Simulation summary

## C₁₂H₄F₆ (C2/c)
r2SCAN+rVV10 results
rms displacement of F along the a axis at 298 K: 0.171 Å
RMS atomic displacement (F, b axis, 298 K): 0.184 Å
rms vibrational amplitude of fluorine in the c direction at 298 K: 0.165 Å

## YCo4B (P6/mmm)
r2SCAN results
rms vibrational amplitude of yttrium in the c direction at 298 K: 0.075 Å
rms thermal displacement of Y atoms normal to the c axis at 298 K: 0.079 Å
rms vibrational amplitude of cobalt in the c direction at 298 K: 0.068 Å
rms thermal displacement of Co atoms normal to the c axis at 298 K: 0.072 Å
rms vibrational amplitude of boron in the c direction at 298 K: 0.068 Å
rms thermal displacement of B atoms normal to the c axis at 298 K: 0.078 Å

## ScFeSi (Pnma)
r2SCAN results
rms displacement of Si along the a axis at 298 K: 0.071 Å
RMS atomic displacement (Si, b axis, 298 K): 0.070 Å
rms vibrational amplitude of silicon in the c direction at 298 K: 0.080 Å

## K₂MgC₂O₆ (R3̄m)
r2SCAN results
rms vibrational amplitude of oxygen in the c direction at 298 K: 0.143 Å
rms thermal displacement of O atoms normal to the c axis at 298 K: 0.096 Å